Computed values

Within r²SCAN+rVV10, amorphous SiMgCaOxNy (Si:Mg:Ca = 58:34:8, O:N = 76:24) (remark: a learned potential made the glass) is found to have an electronic contribution to the dielectric constant of 2.85 and a total static dielectric constant of 8.10. Within r²SCAN+rVV10, amorphous Hf48La29Al23 oxide (remark: a learned potential made the glass) is found to have an electronic contribution to the dielectric constant of 3.97 and a total static dielectric constant of 19.2. amorphous Si53Y24Zr23 oxynitride with 30% N was studied in r²SCAN+rVV10 (remark: a learned potential made the glass), where its electronic contribution to the dielectric constant equals 3.86 and its total static dielectric constant equals 13.1. amorphous AlLaOxNy (Al:La = 60:40, O:N = 56:44) was studied in r²SCAN+rVV10 (remark: a learned potential made the glass), where its electronic contribution to the dielectric constant equals 4.36 and its total static dielectric constant equals 18.6. amorphous As33Ga12Se55 was studied in r²SCAN+rVV10 (remark: a learned potential made the glass), where its electronic contribution to the dielectric constant equals 8.40 and its total static dielectric constant equals 13.5. Within r²SCAN+rVV10, amorphous Zn65Ge25Ga10 oxide (remark: a learned potential made the glass) is found to have an electronic contribution to the dielectric constant of 3.68 and a total static dielectric constant of 11.3. amorphous SiBCaOxNy (Si:B:Ca = 78:13:9, O:N = 90:10) was studied in r²SCAN+rVV10 (remark: a learned potential made the glass), where its electronic contribution to the dielectric constant equals 2.42 and its total static dielectric constant equals 5.02. Within r²SCAN+rVV10, amorphous Hf42Si24Zr23Al11 oxide (remark: a learned potential made the glass) is found to have an electronic contribution to the dielectric constant of 3.70 and a total static dielectric constant of 14.9. amorphous B69H21N10 at 1.824 g/cm³ was studied in r²SCAN+rVV10 (remark: a learned potential made the glass; the alloy has partly unmixed), where its electronic contribution to the dielectric constant equals 6.78 and its total static dielectric constant equals 9.04. melt-quenched amorphous Ta0.46Ti0.38Ge0.16Ox was studied in r²SCAN+rVV10 (remark: a learned potential made the glass), where its electronic contribution to the dielectric constant equals 4.38 and its total static dielectric constant equals 18.7. amorphous Ta0.52Nb0.41Ge0.07O2.465 was studied in r²SCAN+rVV10 (remark: a learned potential made the glass), where its electronic contribution to the dielectric constant equals 4.17 and its total static dielectric constant equals 20.1. amorphous Zn0.55Ga0.28Zr0.17O1.31 was studied in r²SCAN+rVV10 (remark: a learned potential made the glass), where its electronic contribution to the dielectric constant equals 4.05 and its total static dielectric constant equals 14.8. amorphous Ta0.54Pb0.25Zr0.21O2.02 was studied in r²SCAN+rVV10 (remark: a learned potential made the glass), where its electronic contribution to the dielectric constant equals 4.46 and its total static dielectric constant equals 22.8. Within r²SCAN+rVV10, amorphous B54N46 (ρ = 2.151 g/cm³) (remark: a learned potential made the glass) is found to have an electronic contribution to the dielectric constant of 4.42 and a total static dielectric constant of 6.36. Within r²SCAN+rVV10, amorphous Sn0.51Ga0.27Si0.12Zn0.1O1.765 (remark: a learned potential made the glass) is found to have an electronic contribution to the dielectric constant of 3.82 and a total static dielectric constant of 12.7. Within r²SCAN+rVV10, amorphous Ge26Se24Te50 (remark: a learned potential made the glass) is found to have an electronic contribution to the dielectric constant of 12.0 and a total static dielectric constant of 20.7.